Calculated properties

Calculations on one Pd_Si substitutional defect at 5.1 Å depth under the C49-TiSi2(021) surface with Si termination (axes a < c < b) with RPBE on rescaled rev-vdW-DF2 geometries (remark: the same calculation in rev-vdW-DF2 missed its lab check on pure metals; the real surface would probably be partly covered by its own adatoms) yield a substitution energy (Pd taken from solid Pd, Si returned to solid Si) of 0.04 eV. With PBEsol on r2SCAN geometries, we obtain for substitutional Pd on the Ta site in amorphous Ni50Ta50 (mean over sites) (remark: not checked against measurements; a learned potential made the glass; only 2 sites gave a value) a substitution energy (against bulk Pd and bulk Ta) of -0.57 eV. Calculations on one iridium atom incorporated on the molybdenum sublattice of Mo3Si at 4.1 Å below the silicon-terminated (110) face with RPBE on rescaled rev-vdW-DF2 geometries (remark: the same calculation in rev-vdW-DF2 missed its lab check on pure metals) yield a substitution energy (Ir taken from solid Ir, Mo returned to solid Mo) of 0.69 eV. Calculations on Mo(100) with one top-layer Mo atom replaced by Ag with r2SCAN+rVV10 on rescaled rev-vdW-DF2 geometries (remark: the same calculation in rev-vdW-DF2 missed its lab check on pure metals) yield a substitution energy (Ag taken from solid Ag, Mo returned to solid Mo) of -0.49 eV and a segregation energy (from the like site 4.6 Å deep, negative if this site is favored) of -2.66 eV. Calculations on Hf on W's site in amorphous Ru46W28N26 (mean over sites) with PBEsol on r2SCAN geometries (remark: not checked against measurements; a learned potential made the glass; only 2 sites gave a value) yield a substitution energy (against bulk Hf and bulk W) of -1.83 eV. Calculations on stepped Rh(211) with one Rh atom at a depth of 4.5 Å replaced by Pd with RPBE on rescaled rev-vdW-DF2 geometries (remark: the same calculation in rev-vdW-DF2 missed its lab check on pure metals) yield a substitution energy (Pd taken from solid Pd, Rh returned to solid Rh) of 0.31 eV. With BEEF-vdW on rescaled rev-vdW-DF2 geometries, we obtain for substitutional Nb at a top-layer Co site of the Co/Si-terminated CoSi2(110) surface (remark: the same calculation in rev-vdW-DF2 missed its lab check on pure metals) a substitution energy (Nb taken from solid Nb, Co returned to ferromagnetic solid Co) of 1.00 eV. Calculations on substitutional Li on the Ta site in amorphous Ta75Si25 (mean over sites) with PBEsol on r2SCAN geometries (remark: not checked against measurements; a learned potential made the glass) yield a substitution energy (against bulk Li and bulk Ta) of 0.85 eV. With BEEF-vdW on rescaled rev-vdW-DF2 geometries, we obtain for Ni/Si-terminated NiSi(010) with one Ni atom 5.0 Å below the surface replaced by Sb (axes b < a < c) (remark: the same calculation in rev-vdW-DF2 missed its lab check on pure metals) a substitution energy (Sb taken from gaseous SbH3 minus 3/2 H2, Ni returned to ferromagnetic solid Ni) of 3.07 eV. With RPBE on r2SCAN geometries, we obtain for substitutional B on the Ti site in amorphous Ti42Si8N50 (mean over sites) (remark: not checked against measurements; a learned potential made the glass) a substitution energy (against bulk B and bulk Ti) of 2.44 eV. Calculations on Pd in place of one Ni atom 4.2 Å below the Al/Ni-terminated NiAl(110) surface with RPBE on rescaled rev-vdW-DF2 geometries (remark: the same calculation in rev-vdW-DF2 missed its lab check on pure metals) yield a substitution energy (Pd taken from solid Pd, Ni returned to ferromagnetic solid Ni) of -0.20 eV. Calculations on Ir in place of one Al atom 4.2 Å below the Al/Ru-terminated RuAl(110) surface with r2SCAN+rVV10 on rescaled rev-vdW-DF2 geometries (remark: the same calculation in rev-vdW-DF2 missed its lab check on pure metals; the slab may have a lower magnetic state) yield a substitution energy (Ir taken from solid Ir, Al returned to solid Al) of 2.25 eV. With RPBE on r2SCAN geometries, we obtain for substitutional B on the Ta site in amorphous Ru37Ta37N26 (mean over sites) (remark: not checked against measurements; a learned potential made the glass; only 2 sites gave a value) a substitution energy (against bulk B and bulk Ta) of 1.86 eV. Calculations on substitutional V on the Cu site in amorphous Cu50Zr50 (mean over sites) with RPBE on r2SCAN geometries (remark: not checked against measurements; a learned potential made the glass) yield a substitution energy (against bulk V and bulk Cu) of 0.84 eV. Calculations on Pt on Ru's site in amorphous Ru80P20 (mean over sites) with RPBE on r2SCAN geometries (remark: not checked against measurements; a learned potential made the glass) yield a substitution energy (against bulk Pt and bulk Ru) of -0.15 eV. Calculations on the Ru(10-11) slab with a single Sb-for-Ru substitution at 0.3 Å depth with BEEF-vdW on rescaled rev-vdW-DF2 geometries (remark: the same calculation in rev-vdW-DF2 missed its lab check on pure metals) yield a substitution energy (Sb taken from gaseous SbH3 minus 3/2 H2, Ru returned to solid Ru) of -2.82 eV and a segregation energy (from the like site 4.4 Å deep, negative if this site is favored) of -2.25 eV. With RPBE on rescaled rev-vdW-DF2 geometries, we obtain for Zr in place of one Si atom 3.1 Å below the Si-terminated PtSi(011) surface (axes b < a < c) (remark: the same calculation in rev-vdW-DF2 missed its lab check on pure metals) a substitution energy (Zr taken from solid Zr, Si returned to solid Si) of -0.17 eV and a segregation energy (from the like site 5.1 Å deep, negative if this site is favored) of -0.46 eV. Calculations on Zr in place of one Cu atom in the top plane of the Cu(111) surface with BEEF-vdW on rescaled rev-vdW-DF2 geometries (remark: the same calculation in rev-vdW-DF2 missed its lab check on pure metals) yield a substitution energy (Zr taken from solid Zr, Cu returned to solid Cu) of 0.45 eV and a segregation energy (from the like site 4.1 Å deep, negative if this site is favored) of 0.00 eV. With PBEsol on r2SCAN geometries, we obtain for substitutional K on the Zr site in amorphous Ru50Zr50 (mean over sites) (remark: not checked against measurements; a learned potential made the glass; only 1 site gave a value) a substitution energy (against bulk K and bulk Zr) of 4.46 eV. With rev-vdW-DF2, we obtain for Ni2Si(100) (δ phase, Ni termination) with Rh on one top-plane Ni site (axes b < a < c) (remark: this method missed its lab check on pure metals; the clean slab may be magnetic; run without spin, though it may be magnetic) a substitution energy (Rh taken from solid Rh, Ni returned to ferromagnetic solid Ni) of -0.11 eV. Calculations on Sb in place of one Si atom 2.7 Å below the Si-terminated hexagonal MoSi2(10-11) surface with BEEF-vdW on rescaled rev-vdW-DF2 geometries (remark: the same calculation in rev-vdW-DF2 missed its lab check on pure metals) yield a substitution energy (Sb taken from gaseous SbH3 minus 3/2 H2, Si returned to solid Si) of 0.64 eV and a segregation energy (from the like site 4.5 Å deep, negative if this site is favored) of -0.24 eV. With BEEF-vdW on rescaled rev-vdW-DF2 geometries, we obtain for the Pd(100) slab with a single H-for-Pd substitution at 3.9 Å depth (H sits at the side of the vacancy, whose formation is included) (remark: the same calculation in rev-vdW-DF2 missed its lab check on pure metals) a substitution energy (H taken from gaseous ½ H2, Pd returned to solid Pd) of 1.03 eV. With r2SCAN meta-GGA, we obtain for substitutional La on the Ti site in amorphous Ti35Al15N50 (mean over sites) (remark: not checked against measurements; a learned potential made the glass) a substitution energy (against bulk La and bulk Ti) of 1.30 eV. With BEEF-vdW on rescaled rev-vdW-DF2 geometries, we obtain for one Rh atom replacing one Al atom 4.0 Å under the Al-terminated (110) face of Al3Ta (remark: the same calculation in rev-vdW-DF2 missed its lab check on pure metals) a substitution energy (Rh taken from solid Rh, Al returned to solid Al) of 0.73 eV.